Computed values

- Al for Si in plane 4 (site 1, with 4 Si as neighbours) at a contact of amorphous Ti0.50Si0.50 on Si, sample 11: a tunnelling model on r2SCAN (VASP, relaxed, force limit: 0.01) log₁₀[ρ<sub>c</sub>/(Ω cm²)] -9.27
- Σ5 twist (100) grain boundary in Co, second form, with B in hole 1 and B in hole 2 and B in hole 3: PET-OMATPES (a learned potential) segregation energy per defect -2.14 eV, grain boundary formation energy -1.72 J/m^2, excess volume V<sub>ex</sub> 0.603 Å
- boron diffusion via the Si⁰–Si²⁺–O pathway at the SiO<sub>2</sub>/Si(110) interface (model E, entry 21, d(Si–Si) = 2.37 Å, ∠Si–O–Si = 134°, charge q = +1): HSE06 (VASP, on a learned potential's structure) hop reaction energy (E<sub>FS</sub> − E<sub>IS</sub>) 0.688 eV, E<sub>mig</sub> 2.97 eV
- H<sub>3</sub>Si-OCF<sub>3</sub> splitting off COF<sub>2</sub>: MP2 (PySCF, basis: jun-cc-pV(Q+d)Z) energy barrier 1.398 eV, E<sub>rxn</sub> -0.159 eV
- O-covered Ru(0001) under a strain of -2%: PET-MAD (a learned potential) adsorption energy of oxygen at a coverage of 1/4 ML -3.48 eV, ΔE<sub>ads</sub>(O, 1/4 → 1/2 ML) -3.32 eV, differential E<sub>ad</sub> of O (θ from 1/2 to 1 ML) -2.23 eV, frequency of the oxygen vibration normal to the surface at 1/4 ML coverage 523 cm⁻¹
- indium impurity occupying silicon site 1 in plane 3, surrounded by 4 Si, at an amorphous Ti<sub>0.33</sub>Si<sub>0.67</sub> contact on silicon (sample 2): PET-MAD (a learned potential, unrelaxed) segregation energy with respect to a bulk site 0.188 eV
- Mo Σ3(112) grain boundary with Cl substituted at the loose site: PET-MAD (a learned potential) segregation energy per defect -1.72 eV, grain boundary formation energy -1.67 J/m^2, excess volume V<sub>ex</sub> 1.15 Å
- gallium impurity occupying silicon site 1 in plane 4, surrounded by 4 Si, at an amorphous Ti<sub>0.50</sub>Si<sub>0.50</sub> contact on silicon (sample 6): PET-MAD (a learned potential, unrelaxed) segregation energy with respect to a bulk site 0.114 eV
- oxygen on Co(0001), after 3 L of O2 at 300 K: kinetic Monte Carlo on PET-MAD (a learned potential) atomic oxygen coverage Θ 0.49 ML
- P_i in the a-Ti<sub>0.50</sub>(Si,Ge)0.50 layer of a contact to Si<sub>0.5</sub>Ge<sub>0.5</sub> (site 2, coordination 2 Ti + 3 Ge + 1 Si, sample 17): r2SCAN (VASP, relaxed) segregation energy with respect to a bulk site -1.24 eV, change in electron Schottky barrier height -0.0767 eV, ΔV (doped − undoped) 1.51 Å³
- B hopping along Si¹⁺-C(for Si¹⁺)-O at a Si(110)/SiO2 interface, model A (entry 29: Si-Si 2.38 Å, Si-O-Si 143°): PET-MAD (a learned potential) hop reaction energy (E<sub>FS</sub> − E<sub>IS</sub>) 0.294 eV, E<sub>mig</sub> 0.659 eV
- Ga-for-Si substitution in layer 2 of wide a-Ti<sub>0.50</sub>(Si,Ge)0.50/Si<sub>0.5</sub>Ge<sub>0.5</sub> interface sample 6 (site 3, NN: 2 Ge + 2 Si): r2SCAN (VASP, relaxed) segregation energy with respect to a bulk site -0.277 eV, change in electron Schottky barrier height 0.186 eV, ΔV (doped − undoped) 0.0848 Å³
- insertion of CHCl into the H<sub>3</sub>C–SiH<sub>3</sub> bond: OrbMol (a learned potential, on PBE0 structures) energy barrier of the insertion reaction 13.13 kJ mol⁻¹, overall reaction energy -348.80 kJ mol⁻¹, singlet-triplet energy gap ΔE<sub>ST</sub> of the attacker 23.38 kJ mol⁻¹
- O-covered Nb–Al–Nb(110) surface: PET-MAD (a learned potential) adsorption energy of oxygen at a coverage of 1/4 ML -6.03 eV, ΔE<sub>ads</sub>(O, 1/4 → 1/2 ML) -5.68 eV, differential E<sub>ad</sub> of O (θ from 1/2 to 1 ML) -4.88 eV, frequency of the oxygen vibration normal to the surface at 1/4 ML coverage 492 cm⁻¹
- boron impurity occupying silicon site 1 in plane 3, surrounded by 4 Si, at an amorphous Ti<sub>0.50</sub>Si<sub>0.50</sub> contact on silicon (sample 23): r2SCAN (our DFT code, unrelaxed) segregation energy with respect to a bulk site -0.701 eV, change in electron Schottky barrier height 0.324 eV
- chemisorbed oxygen on two monolayers of V on Fe(110) at -4.9% strain: PET-MAD (a learned potential) adsorption energy of oxygen at a coverage of 1/4 ML -5.99 eV, ΔE<sub>ads</sub>(O, 1/4 → 1/2 ML) -3.86 eV, differential E<sub>ad</sub> of O (θ from 1/2 to 1 ML) -2.28 eV, frequency of the oxygen vibration normal to the surface at 1/4 ML coverage 600 cm⁻¹